Formula & Symmetry & System & Functional & Remark & Surface energy [J/m2] \\
\hline
LiCdSb & F-43m & (331) surface & r2SCAN+rVV10 & - & 0.55 \\
(130) orthorhombic ScPt2Si surface & Cmcm & - & r2SCAN meta-GGA & - & 1.59 \\
(111) half-Heusler ScPtSb surface & - & - & r2SCAN+rVV10 & may be polar & 1.74 \\
(210) cubic YPdSb surface & F-43m & - & r2SCAN+rVV10 & - & 1.46 \\
(101) orthorhombic ErPtSi surface & Pnma & - & r2SCAN meta-GGA & - & 1.35 \\